With DFT (PBE), we obtain for PtFeCo₃Ni₃ (space group P4mm) a density of states within about 0.2 eV of the Fermi energy of 1.137 states/eV per atom, a spin polarisation near the Fermi level of -65.61 % and a maximum local spin moment of 2.728 μB.
Calculations on TiAl (space group P6̄m2) ((0001) plane strained biaxially by -3%) with DFT-LDA yield a density of states within about 0.2 eV of the Fermi energy of 1.016 states/eV per atom, a mean magnitude of the group velocity on the Fermi surface of 3.386 10⁵ m/s and an avg. in-plane stress (+ = tension) of -8.013 GPa.
Calculations on AlB2-type ScZn₂ (pressure: 3 GPa) with r2SCAN meta-GGA yield a density of states within about 0.2 eV of the Fermi energy of 0.602 states/eV per atom and a mean magnitude of the group velocity on the Fermi surface of 5.223 10⁵ m/s.
With DFT (PBE), we obtain for CuTiN₂ (space group P6₃/mmc) a density of states within about 0.2 eV of the Fermi energy of 0.717 states/eV per atom.